Formula	Space group	Functional	Photon energy at which the direct absorption coefficient reaches 1 μm⁻¹ [eV]	Computed absorption onset relative to the band gap [eV]	Photon energy at which the direct absorption coefficient reaches 10 μm⁻¹ [eV]	α at 589 nm (direct transitions only) [per μm]	Theoretical maximum power conversion efficiency of a 0.5 μm thick solar cell from direct absorption [%]
Rb2CeU3O12	R-3m	r2SCAN shifted to the HSE06 gap + spin-orbit coupling	3.44	0.22	3.96	0.00	1.6
triclinic C22H38O6	P1	r2SCAN+rVV10 shifted to the HSE06 gap	5.97	0.70	6.26	0.00	0.0
orthorhombic C16H12Br2N4O	Fdd2	r2SCAN+rVV10 shifted to the HSE06 gap	3.90	0.11	3.90	0.00	0.1
CsGaS2-mC16	-	r2SCAN+rVV10 shifted to the HSE06 gap	4.61	0.20	5.00	0.00	0.0
monoclinic PbFeP2O7	P21/c	r2SCAN+U shifted to the HSE06 gap	4.47	0.38	6.15	0.00	0.0
tetragonal Li2TlBr3	P-4m2	r2SCAN+rVV10 shifted to the HSE06 gap	4.57	0.34	4.82	0.00	0.0
monoclinic C6H14Cl2N8Sn	P21/c	r2SCAN+rVV10 shifted to the HSE06 gap	5.91	0.09	6.04	0.00	0.0
orthorhombic CeY2UO8	Pmmm	r2SCAN shifted to the HSE06 gap	3.59	0.74	3.75	0.00	1.4